Calculations on LaRb2CsF6 [C2/m, No. 12] with DFT (r2SCAN) yield a cesium electric field gradient (V_zz) of -6.32 ×10²¹ V/m², a (V_xx − V_yy)/V_zz at the Cs site of 0.21, a Cs quadrupolar coupling constant C_Q (absolute value) of 0.524 MHz, a highest zero-field quadrupole resonance frequency of the Cs nuclei of 0.112 MHz, a rubidium electric field gradient (V_zz) of -3.86 ×10²¹ V/m² and a (V_xx − V_yy)/V_zz at the Rb site of 0.96.

With DFT (r2SCAN), we obtain for Zn3PuP3 [Cmcm, No. 63] a hull distance of 0.0 meV/atom, an energy of cohesion of 3.22 eV atom⁻¹, a crystallographic density D_x of 6.48 g/cc and a ΔE_f with SOC of -0.669 eV atom⁻¹.

Calculations on SnAg2BaTeSe3 [P1, No. 1] with r2SCAN+rVV10 yield a calculated minimum vertical band gap in the presence of SOC of 0.40 eV.

Calculations on Hf2Ru5SiB2 [P4/mbm] with DFT (r2SCAN) yield a reflectivity at 450 nm of 47 %, a reflectivity at 550 nm of 44 %, a reflectivity at 633 nm of 47 % and a reflectivity at 650 nm of 47 %.

Calculations on Mg2Ti3O8 [P63mc] with DFT (r2SCAN) yield an average Bader volume per Mg atom of 4.9 Å³, an average Bader volume per Ti atom of 6.9 Å³ and an average Bader volume per O atom of 13.9 Å³.

Calculations on NaRbGeF6 [P312, No. 149] with DFT (r2SCAN) yield an avg. Bader charge (Rb) of 0.94 e, an avg. Bader charge (Na) of 0.91 e, an avg. Bader charge (Ge) of 2.79 e and an avg. Bader charge (F) of -0.77 e.

With DFT (r2SCAN), we obtain for Bi2O2(BO3) [Cmc21] an electronic density of states at the Fermi level N(E_F) of 0.28 per eV per atom.

With r2SCAN+rVV10, we obtain for MgC2S2O6F6 [R-3, No. 148] an O quadrupolar coupling constant C_Q (absolute value) of 7.80 MHz, a highest zero-field quadrupole resonance frequency of the O nuclei of 2.32 MHz, a fluorine electric field gradient (V_zz) of 27.7 ×10²¹ V/m² and a (V_xx − V_yy)/V_zz at the F site of 0.02.

Calculations on Ga2Pt4HfSc [P-6m2, No. 187] with DFT (r2SCAN) yield a wavelength at the reflectance minimum of 530 nm and a dip reflectance of 37 %.

With DFT (r2SCAN), we obtain for Sn3Rh5 [Cmmm, No. 65] (remark: metallic, and in good metals electrons carry most of the heat) a ratio of bulk modulus to shear modulus of 2.37, a compressional wave velocity of 5.15 km s⁻¹, a transverse acoustic velocity of 2.68 km s⁻¹, a mean sound velocity v_m of 3.00 km s⁻¹, a Debye characteristic temperature of 354 K and a glass limit of κ_lat of 0.92 W/(m K).

Calculations on HgMg2Se3 [Cc, No. 9] with r2SCAN with spin–orbit coupling yield a valence-band spin splitting Δ_v of 1 meV, a valence-band spin-splitting coefficient α of 0.08 eV Å and a spin-splitting energy ΔE (CB) of 0.00 meV.

Calculations on Li6CoCl8 [Fm-3m] with r2SCAN+U yield an average Bader volume per Li atom of 3.6 Å³, an average Bader volume per Co atom of 10.4 Å³ and an average Bader volume per Cl atom of 29.4 Å³.